First-principles data

Mo(cyclo-CCHCHCHCH)* → Mo* + cyclo-CCHCHCHCH* on Mo(111)
functional: rev-vdW-DF2
remark: the saddle has no imaginary mode on a rigid slab
r(Mo···C) of the scissile bond in the transition structure: 2.76 angstrom
net adsorbate charge at the transition state from Bader analysis: -1.12 e
ZPE correction to E_a,fwd: -0.03 eV